First-principles data

rMS-RPBEl run on trigonal Ba3SrGe2O6 in P-3m1, no. 164, -1% biaxial strain parallel to (10-10) (remark: doubtful) finished: me* = 1.26 mₑ
HSE06+D3(BJ) run on triclinic C8H8OS2 in P-1, no. 2, +1.5% biaxial strain parallel to (001) finished: me* = 4.44 mₑ
r2SCAN run on In3Ga2P4As in I-4m2, at 6 GPa finished: me* = 0.13 mₑ
HSE06+D3(BJ) run on monoclinic C6Br4S4 in P21/c, no. 14 finished: me* = 1.53 mₑ
r2SCAN+rVV10 run on rhombohedral MgIn2SiO6 in R-3, no. 148, lattice fixed to that of MgY2SiO6 finished: me* = 0.30 mₑ
rVV10 run on triclinic C6H5FN2 in P-1, no. 2, pressure: 1.5 GPa (remark: doubtful) finished: me* = 6.31 mₑ
WC run on SrCaSnPbTe4 in P2/m finished: me* = 0.18 mₑ
r2SCAN run on monoclinic Cd3SbI3 in Pm, no. 6 finished: me* = 0.17 mₑ
r2SCAN run on Zn2WMoN4 in P-6m2 finished: me* = 0.50 mₑ
HSE06 run on cubic LiLuNiPb in F-43m, no. 216, +1.5% biaxial strain parallel to (001) (remark: doubtful) finished: me* = 0.50 mₑ
EV93 run on triclinic C16H8N2 in P-1, no. 2, pressure: 2 GPa finished: me* = 2.06 mₑ
HSE06 run on GeSiCSn in I212121, +1% uniaxial strain along [010] finished: me* = 0.34 mₑ